Simulation summary

1. OH-terminated amorphous WO3 (4.1 groups/nm², a model for natively oxidized W) compared to OH-terminated amorphous SiO2 (4.1 groups/nm²), initial uptake of tricarbonyl(trimethylenemethane)ruthenium with no inhibitor, precursor at 10 Pa: transition-state theory on ωB97M-V//r2SCAN+rVV10 (no better than guessing on published processes) (remark: r2SCAN+rVV10 missed its lab check on sticking probabilities; first steps on ideal surfaces, not a film's selectivity; one patch of a glass that a learned potential made; the limits are for a further step that takes 1 s or no time; the reference surface relaxed to a lower form; the slab has a lower form; this approach missed its lab check on selectivity) lower limit of log10 of the uptake rate on oxidised W over that on SiO2 at 250 °C 0.4, lower limit of log10 of the uptake rate on oxidised W over that on SiO2 at 350 °C -2.4, log10(rox-W/r_SiO2) upper bound (250 °C) 1.5, log10(rox-W/r_SiO2) upper bound (350 °C) 3.4